Simulation summary

We ran r2SCAN meta-GGA on the (001) surface of SbP5 (space group P21/m) (5.4 Å film) and found that its ionization energy is 5.16 eV.
When tetragonal Cs2MgCl4 (space group #139) is calculated with DFT (PBEsol), the computed band gap is 4.90 eV.
When CrB-type tantalum monoboride is calculated with DFT-LDA, the density of states within about 0.4 eV of the Fermi level is 0.214 states/eV per atom.
When the point defect Bi_Cu in a sheet of Cu2CrSe4 (1 out of 8) is calculated with DFT (PBEsol), the computed gap between filled and empty levels is 0.000 eV.
When Sb substituting for Sn (site 3 of 5) in SiSn (space group C2) (1 in 15) is calculated with r2SCAN meta-GGA, the lattice constant a is 6.030 Å, the lattice constant b is 29.96 Å, the lattice constant c is 4.253 Å, the mean distance from the doped site to its 4 nearest neighbours is 2.733 Å and the change in volume per atom is 0.300 %.
When a (100)-oriented tetragonal HfNb2VC4 surface (space group #139) (11.1 Å slab) is calculated with HSE06 hybrid DFT (remark: doubtful: it includes the strain energy of another functional's geometry), the surface energy is 1.51 J/m².
We ran DFT (PBEsol) on a (100)-oriented tetragonal Ni5Ga2Sb surface (space group #139) (7.5 Å slab) and found that its work function is 4.66 eV.
When the point defect Sb_Te (site 1 of 2) in monoclinic ordered AgGaS0.5Te1.5 (space group #5) (1 out of 12) is calculated with DFT (PBEsol) (remark: doubtful: the moment doesn't fit the electron count, so bands are partly filled on this k-mesh), the net spin moment of the cell is 0.889 μB and the largest spin moment on one atom is 0.182 μB.